First-principles data

* hexagonal La₅AgPb₃ (P6₃/mcm): SevenNet-0 (machine-learned potential) average volume per atom 32.6 Å³/atom
* hexagonal Gd₂O₃: EV93 largest on-site spin moment 6.751 μB
* triclinic K₄AsP₃H₄ (P1): r2SCAN50 calculated electronic band gap 4.82 eV
* CaFeGaO4 (Cmcm), Co substituting for Fe, 1 in 6: r²SCAN cell length a 6.091 Å, b-axis lattice constant 9.257 Å, c-axis lattice parameter 6.404 Å, average bond length at the dopant site (4 nearest neighbors) 1.883 Å, relative change in mean atomic volume -0.189 %
* monoclinic Ta₂VO₆ (C2/m): r²SCAN net magnetic moment μ 0.33 μB per atom
* Al3SbAs2 (Imm2): GGA-PBEsol cell length a 4.129 Å, b-axis lattice constant 12.39 Å, c-axis lattice parameter 5.840 Å, mass per unit volume 3.918 g cm⁻³, average nearest-neighbor distance 2.492 Å, mean Sb–neighbor distance (4 nearest neighbors) 2.642 Å
* (001)-oriented tetragonal AlP surface (P4₂/mnm), 11.7 Å film: HSE CBM depth below vacuum 3.54 eV
* trigonal CsAgSnCl₆ (P312), neutral Cu interstitial, 27-atom cell: revM11 calculated energy gap between occupied and unoccupied states 6.094 eV, total magnetic moment per cell 1 μB, largest on-site spin moment 0.258 μB
* rhombohedral HfSnPtSe₆ (R3), isolated sheet, 3 layers: SOGGA ionization energy 5.66 eV
* BaMo3Te3 (P63/m), (0001) surface, 11.4 Å film: PET-MAD-S 1.6 (machine-learned potential) surface energy 0.85 J m-2
* YTa2N4 (Cmcm), As substituting for N (next to 3 Ta and 2 Y), 1 in 24: GGA-PBEsol ΔE_sub 4.86 eV
* hexagonal Mg₃Ag₃Sn (P6₃/m), neutral vacancy on the Mg sublattice, 28-atom cell, from the pure elements: MACE-MPA-0 (machine-learned potential) ΔEf 0.73 eV
* orthorhombic PuI₃ (Cmcm), isolated sheet, 1 layer: rVV10+U CBM depth below vacuum 4.55 eV
* tetragonal Ba₂SrHf₂O₇ (I4/mmm), Ca on the Ba site, 1 in 4: optB88-vdW ΔE_sub 0.48 eV
* triclinic H₂CuFe₂As₂O₁₀ (P-1), neutral vacancy on the O sublattice (next to 1 H), 34-atom cell: r2SCAN+rVV10 (remark: not the ground state) largest on-site spin moment 4.045 μB
* Nb4W3C3N4 (P3m1): GGA-PBEsol density of states within about 0.4 eV of the Fermi energy 0.194 states/eV per atom
* CrB-type ScSi, Ir on the Si site, 1 in 14: DFT-LDA (remark: doubtful: it includes the strain energy of another functional's geometry) ΔE_sub 0.54 eV
* (100)-oriented tetragonal Cs₂PbF₂Cl₂ surface (I4/mmm), 7.3 Å film: N12-SX calculated smallest direct gap 4.757 eV
* hexagonal PtTe₂ (P6₃mc), isolated sheet, 4 layers: HISS+SOC density of states within about 0.2 eV of the Fermi energy 0.196 states/eV per atom
* rhombohedral ordered Lu₂Sn₁.₅Ge₀.₅O₇ (R-3m): r²SCAN ΔEf -2.84 eV atom⁻¹
* rhombohedral In₆PAs₅ (R3), neutral vacancy on the As sublattice (site 1 of 3), 24-atom cell, from the pure elements: HSE (remark: doubtful: it includes the strain energy of another functional's geometry) ΔEf 3.04 eV
* orthorhombic MgRh₃B (Amm2), neutral Mg antisite on the Rh site (14-fold site), 30-atom cell, from the pure elements: WC (remark: doubtful: it includes the strain energy of another functional's geometry) ΔEf 0.75 eV
* trigonal Y₃Ag₃Si₂Ge (P31m), As on the Si site, 1 in 6: GGA-PBEsol ΔE_sub -0.72 eV
* orthorhombic ordered ScCu₂Al₀.₅Ga₂.₅ (Cmmm): r²SCAN (remark: doubtful: the cell and its end members may not have kept one structure) mixing enthalpy with respect to P6/mmm ScCu₂Al₃ and P6/mmm ScCu₂Ga₃ -8.419 meV/atom